LDA on rescaled PBEsol geometries run on Mo (Im-3m), (6 5 -1) surface, unreconstructed, vicinal to (110) (remark: not checked against measurements) finished: surface energy = 3.38 J/m2
optB88-vdW//rev-vdW-DF2 run on surface decomposition of Al(C2H5)3Cl* to Al(C2H5)3* + Cl* on the Al termination of Al3Ta(110) (remark: the same calculation in rev-vdW-DF2 missed its lab check; the barrier may be too low, as DFT didn't follow the whole path) finished: activation barrier from the adsorbed reactant = 0.48 eV
DD-PBE0 run on vacant O site in amorphous Ga2O3, site mean (remark: a learned potential made the glass; not checked against measurements) finished: lowest single-hop barrier (charge +2, the vacancy moves) = 0.61 eV
r2SCAN molecular dynamics run on p(2×2)-reconstructed Si(100) slab (initially adsorbate-free, tilted dimers) with HF added at an areal density of 6.8 nm⁻², recoil ejection of F from the surface, 8.629 eV F recoil perpendicular to and away from the surface, outermost site, 1 F–Si surface bond, cell area 1.18 nm², 0 K, one run finished: gain in potential energy (at 5.96 fs) = 1.64 eV, gain in potential energy (at 12.88 fs) = 3.50 eV, gain in potential energy (at 21.25 fs) = 4.83 eV, gain in potential energy (at 30.25 fs) = 5.71 eV, gain in potential energy (at 42.25 fs) = 6.45 eV, gain in potential energy (at 57.25 fs) = 6.91 eV
ωB97M-V/SMD//B3LYP-D4 run on the intermediate in the aqueous cleavage of the Si-H bond of SiH(SiH3)2-H (a cluster model of silicon) by NH3, 3 further explicit waters, etchant at 1 mol/L, direct path with no adduct; at this point: with the bond broken and a new group on the center finished: intrinsic atomic orbital charge on the central Si = 0.53 e, intrinsic atomic orbital charge on the leaving H = -0.51 e, Si-N Wiberg bond order (new bond) = 0.70
r2SCAN ΔSCF run on InGaZnO4 (amorphous), Ga atom (with a share of the trapped electrons; neighbours O at 1.88, 1.99, 2.09 and 2.11 Å; nearest metal Zn at 2.41 Å; 4.67 Å from the defect) at interstitial H (charge -1; as a hydroxyl; nearest metals Zn at 2.5 Å, Zn at 2.6 Å, In at 2.6 Å, In at 2.8 Å and Ga at 2.9 Å) (remark: not checked against measurements; a learned potential made the glass; metals trap two of the electrons, and in HSE06 such forms are almost never as stable as charge +1; includes a lasting rearrangement of the glass; without the cell's charged background, about 0.2 eV higher per unit of positive charge) finished: core-level Ga 2p binding-energy shift (relative to its element's mean in the defect-free film) = -0.58 eV
PBE0-D3(BJ) run on gas-phase reaction Al(CH3O)(CH3)2 → Al(CH3)2 + CH3O (remark: not checked against measurements) finished: reaction enthalpy at 298 K = 456.7 kJ/mol, reaction entropy at 298 K and 1 bar = 153 J/(mol K)
PBE0-D3(BJ)//ωB97X-D3(BJ) run on gaseous SnCl4(PH3), name: tetrachloro(phosphine)tin (remark: not checked against measurements; DFT may falsely share the charge between the ion's pieces) finished: adiabatic ionization energy (the cation is in loosely held pieces) = 9.09 eV
r2SCAN meta-GGA run on amorphous In-Ga-Zn-O (In:Ga:Zn = 3:1:1), O atom (bonded to 3 In and 1 Ga; 2.93 Å from the defect) at an O vacancy (charge 0; the missing O was bonded to 2 In and 1 Ga; nearest metals Ga at 1.6 Å, In at 1.9 Å, In at 2.6 Å, In at 3.5 Å and In at 3.7 Å) (remark: such values missed their lab check; a learned potential made the glass; it may ionize in a larger cell) finished: quadrupole coupling C_Q of ¹⁷O = -2.36 MHz, field-gradient asymmetry η = 0.06
ωB97X-D3(BJ) run on gaseous ZrCpBr⁺, doublet, cation of: bromo(cyclopentadienyl)zirconium finished: zero-point energy = 2.315 eV
r2SCAN meta-GGA run on α-quartz SiO2, C–Sn defect pair (CSi–SnSi), defect charge of 0 (remark: such values missed their lab check) finished: initial-state O 1s binding-energy shift from the perfect crystal (one atom 3.0 Å from the defect's centre) = -0.02 eV, initial-state Si 2p binding-energy shift from the perfect crystal (one atom 3.2 Å from the defect's centre) = 0.32 eV, initial-state Si 2p binding-energy shift from the perfect crystal (one atom 3.5 Å from the defect's centre) = 0.28 eV, initial-state Si 2p binding-energy shift from the perfect crystal (one atom 3.7 Å from the defect's centre) = -0.19 eV, initial-state Si 2p binding-energy shift from the perfect crystal (one atom 3.8 Å from the defect's centre) = 0.18 eV, initial-state Si 2p binding-energy shift from the perfect crystal (one atom 4.0 Å from the defect's centre) = -0.13 eV
r2SCAN with HSE06 band edges run on TiZrPb2O6 (#160), interstitial Mo atom (Mo_{i}) (remark: a lower state may be missing; a charge may not be stable) finished: zero phonon line (hole capture at charge +3) = 1.95 eV, relaxation energy (hole capture at charge +3) = 1.01 eV, emission width at 300 K (hole capture at charge +3) = 0.66 eV
transition-state theory on r2SCAN+rVV10 (no better than guessing on published processes) run on uncovered Mo(110) compared with hydroxyl-covered monoclinic ZrO2(-111), bridging OH density 4.5 nm⁻², initial uptake of MoCl5 after the inhibitor pyridine (100 Pa; a full layer wherever it stays), 10 Pa precursor partial pressure (remark: this method missed its lab check on sticking probabilities; first steps on ideal surfaces, not a film's selectivity; this approach missed its lab check on selectivity; uptake on Mo(110) may be too high; uptake on ZrO2 may be too high) finished: log10 of the uptake rate on Mo(110) over that on ZrO2 (250 °C) = 0.0, log10 of the uptake rate on Mo(110) over that on ZrO2 (400 °C) = 0.0
optB88-vdW//rev-vdW-DF2 run on c-[C(C(CH2)(CH3))CHCHC(CH3)CHCH]* → c-[C(C(CH)(CH3))CHCHC(CH3)CHCH]* + H* on Ru(0001) (remark: the same calculation in rev-vdW-DF2 missed its lab check) finished: activation barrier from the adsorbed reactant = 0.50 eV, energy of the transition state relative to the gas-phase reactant = -3.13 eV
rev-vdW-DF2 on r2SCAN+rVV10 geometries run on one Zn atom on free-standing monolayer h-BN with a four-atom hole (one N and its three neighbours) whose 6 rim atoms are replaced by O (remark: not checked against measurements) finished: barrier to pass through the sheet from where it lands = 1.44 eV
RPBE//rev-vdW-DF2 run on [Al(N(CH3)2)2(acac)](ad) → [Al(N(CH3)2)(acac)](ad) + N(CH3)2(ad) on CoAl(110) (Al/Co termination), acac: acetylacetonate (remark: this method puts whole depositions too far uphill) finished: reaction energy (each species adsorbed separately) = -0.93 eV